Simulation summary

Formula & Space group & System & Method & Remark & Result \\
\hline
H$_2$S/zb-ZnS(110) (one molecule per top-layer Zn, 1/3 dissociated into SH and H) & - & band of the less bonded S-H stretch of hydrogen-bonded SH2 bonded to Zn (the lower in wavenumber of 2 such; one mode per cell) at the reacting site after the step S-H* + SiMe3(NMe2) → S-SiMe3* + HNMe2, cell covering 1.2 square nanometres & GGA-PBEsol & not checked against measurements; the product may have lower forms; rough, from few k-points & total in-plane IR intensity per cell (both components added) 1400 km/mol \\
As$_2$Se$_3$ in the amorphous state & - & reaction Se-Se + H2O → Se-OH + H-Se of one molecule with one Se-Se bond, at a representative 2.37 Å bond whose attacked Se binds 1 Se and 1 As and whose leaving Se binds 1 Se and 1 As at 101° to the bond & r2SCAN+rVV10 & barely checked against measurements; a learned potential made the glass; probably about 0.2 eV too low, to judge by coupled cluster on molecules & energy of the activated complex relative to the free gas and the bare glass 1.42 eV; activation energy E$_a$ from the lowest-energy pre-reaction state at the bond 1.72 eV \\
the gas-phase abstraction AlH(CH3)2 + CF3 → Al(CH3)2 + CHF3 & - & - & transition-state theory with Eckart tunneling on ωB97M-V//ωB97X-D3(BJ) & - & log10 of the per-collision reaction probability at 100 °C in the high-pressure limit -5.5; log10 of the per-collision reaction probability at 200 °C in the high-pressure limit -5.4; log10 of the per-collision reaction probability at 300 °C in the high-pressure limit -5.3; log10 of the per-collision reaction probability at 400 °C in the high-pressure limit -5.2 \\
m-HfO$_2$ & - & Lu$_{\mathrm{Hf}}$-Lu$_{\mathrm{Hf}}$ pair, charge -1, spin 1/2, about C1 symmetry, nucleus: O with 2 Hf at 2.01 to 2.03 Å and 1 Lu at 2.25 Å, 2.79 Å from the atom with the most spin & HSE & this charge is never the stable one & ¹⁷O Fermi contact term -2.46 MHz; anisotropic part b of the ¹⁷O hyperfine interaction (A∥ = a$_{iso}$ + 2b) -3.76 MHz; ¹⁷O quadrupole coupling constant 1.02 MHz; asymmetry of the EFG tensor 0.54; ∫(ρ↑ − ρ↓) dV over the atom's Voronoi cell 0.019 electrons; p-orbital spin population in the atom's PAW sphere 0.018 electrons \\
amorphous InGaZnO4 of low density (5.53 g/cm³) & - & interstitial H (charge 0; as H on metal; nearest metals In at 2.1 Å, In at 2.7 Å, In at 2.8 Å, Zn at 3.0 Å and In at 3.4 Å) & HSE & not checked against measurements; a learned potential made the glass & negative-U indicator E(q) − [E(q+1) + E(q−1)]/2, positive if this form is never stable, counting only the hydride at -1 2.09 eV \\
single Zn adatom at a close-packed step of fcc Co(100) & - & - & r2SCAN+rVV10 & this method missed its lab check on barriers & hop barrier on the terrace at the top of the step 0.387 eV; migration barrier along the step bottom, by hopping 0.346 eV; E$_{hop}$ for descent over the step (from the upper edge) 0.388 eV; ES barrier for descent by hopping, E$_{saddle}$(step) − E$_{saddle}$(terrace) 0.090 eV; downhill exchange barrier at the step, from the upper edge 0.766 eV; Ehrlich–Schwoebel barrier for exchange (step-descent saddle energy minus terrace saddle energy) 0.468 eV \\
interstitial C near the interface of nitrided SiO2 on the polar faces of 4H-SiC & - & 0.6 Å into the amorphous SiO2 from interface 2, the C face, (000-1), of 4H-SiC against nitrided SiO2, bonded to 1 C + 3 Si at charge +2, bonded to 1 C + 2 Si at charge -4, Fermi level at the VBM of 4H-SiC, against graphite & r²SCAN & one site in one model; includes a wider rearrangement of the stack; its rebonding leaves an atom further out short of a bond; the defect moves or rebonds away from this site; not converged with the cell's size; not checked against measurements & formation energy, charge state -3 10.76 eV \\
zircon-type ZrSiO$_4$ & - & N$_{\mathrm{O}}$-Vac$_{\mathrm{O}}$ pair, charge +2, spin 1/2, about Cs symmetry, nucleus: O with 1 Si at 1.63 Å and 2 Zr at 2.13 to 2.31 Å, 2.72 Å from the atom with the most spin, mean of 2 alike & HSE & - & ¹⁷O Fermi contact term -12.4 MHz; anisotropic part b of the ¹⁷O hyperfine interaction (A∥ = a$_{iso}$ + 2b) -5.20 MHz; ¹⁷O quadrupole coupling constant -2.74 MHz; asymmetry of the EFG tensor 0.88; ∫(ρ↑ − ρ↓) dV over the atom's Voronoi cell 0.029 electrons; local s-channel spin population (PAW-sphere projection) 0.002 electrons \\
amorphous In2O3 & - & reaction In-O + H2 → In-H + H-O of one molecule with one In-O bond, at one 2.24 Å bond picked as typical, with the attacked In bonded to 6 O, and the leaving O to 4 In at angles of 97°, 99° and 111° to the bond & r2SCAN+rVV10 & not checked against measurements; a learned potential made the glass; the search is unsure in glasses with a metal & energy of the pre-reaction complex relative to the gas-phase molecule and the bare glass 1.39 eV \\
the gas-phase oxygen transfer RuCl2(CO)2 + N2O → RuOCl2(CO)2 + N2 & - & - & transition-state theory with Eckart tunneling on CCSD(T)//ωB97X-D3(BJ) & the same calculation in ωB97M-V missed its lab check on rates; a far lower saddle may exist; its basis overbinds saddles with such heavy atoms, so the barrier is probably too low & base-10 logarithm of the limiting high-pressure rate constant k$_∞$ in cm³ molecule⁻¹ s⁻¹ at 100 °C -22.0; base-10 logarithm of the limiting high-pressure rate constant k$_∞$ in cm³ molecule⁻¹ s⁻¹ at 200 °C -20.1; base-10 logarithm of the limiting high-pressure rate constant k$_∞$ in cm³ molecule⁻¹ s⁻¹ at 300 °C -18.8; base-10 logarithm of the limiting high-pressure rate constant k$_∞$ in cm³ molecule⁻¹ s⁻¹ at 400 °C -17.9 \\
A-La$_2$O$_3$ & - & Ge$_{\mathrm{La}}$-N$_{\mathrm{O}}$ pair, most stable geometry for each charge state & r²SCAN & not checked against measurements & relaxation volume in charge state +2 with the Fermi level at the valence band maximum 0.5 Å³; V$_{rel}$ (q = +2, E$_F$ = CBM) 1.1 Å³; slope of defect formation energy vs. (001) biaxial tensile strain, charge state +2, Fermi level at VBM 188 meV/%; minimum ∂E$_{form}$/∂ε over orientations, uniaxial tension along [100] with lateral relaxation, charge state +2, Fermi level at E$_v$ -44 meV/%; maximum strain derivative of the defect formation energy over orientations, uniaxial tension along [100], charge state +2, Fermi level at the VBM 89 meV/% \\
rhombohedral BaTiO$_3$ & R3m & K$_{\mathrm{Ba}}$ & HSE & not checked against measurements & upper limit of the stable charge-state range 1 e; minimum stable charge q$_{min}$ -1 e \\
cubic Y$_2$O$_3$ & - & Al$_{\mathrm{Y}}$-Ca$_{\mathrm{Y}}$ pair, charge 0, spin 1/2, on the Y site with 6 O at a mean 2.28 Å and the Y site with 6 O at a mean 2.28 Å, about C1 symmetry, nucleus: Ca with 6 O at 2.33 to 2.55 Å, part of the defect, 2.37 Å from the atom with the most spin & DD-PBE0 on HSE06 geometries & a lower, rearranged state exists; the isotropic part lacks core polarization & isotropic hyperfine coupling constant a$_{iso}$ of ⁴³Ca 2.61 MHz; anisotropic ⁴³Ca hyperfine constant b (A∥ = a + 2b) -0.15 MHz \\
(0001) surface of β-Si$_3$N$_4$ covered with NH$_2$ (6.0 nm⁻²) and NH (6.0 nm⁻²) & - & reaction N-H* + N-Si(NH2)3* → (N)2Si(NH2)2* + NH3 (condensation; following N-H* + SiCl4 → N-SiCl3* + HCl and then N-SiCl3* + NH3 → N-SiCl2(NH2)* + HCl and then N-SiCl2(NH2)* + NH3 → N-SiCl(NH2)2* + HCl and then N-SiCl(NH2)2* + NH3 → N-Si(NH2)3* + HCl; the grafted Si is bonded to one NH of the surface), calculated in a cell of 1.50 square nanometers & HSE06-D3(BJ)//r2SCAN+rVV10 with a CCSD(T) cluster correction & not checked against measurements; includes a rearrangement after desorption; the by-product is still bonded & gaseous product desorption energy -1.23 eV \\
WCl$_5$ on an unpassivated rutile SnO$_2$(110) surface & - & coverage 0.78 per nm², reacted: split into WCl4 (on O and Sn) and Cl (on Sn), 1 W-Cl bond opened & RPBE-D3//r2SCAN+rVV10 & not checked against measurements; electrons probably enter the slab's conduction band, so it's sensitive to the cell and method; depends on the slab's thickness; other products may be lower & reactive chemisorption energy, gas-phase reference (negative = exothermic) -3.00 eV \\
first TS on the Si–O cleavage pathway for F⁻ attack on the SiO$_2$ model cluster Si(OH)F$_2$-OSiH$_3$ in aqueous solution & - & 4 further explicit waters, etchant at 1 mol/L, associative path; at this point: Si-F forms & ωB97M-V/SMD//B3LYP-D4 & the vibrations don't confirm a saddle & Wiberg bond index of the Si–O bond to the leaving group 0.74; IAO partial charge of the central Si 2.02 e; IAO partial charge of the leaving oxygen atom -1.02 e; Wiberg index of the developing Si···F bond 0.14 \\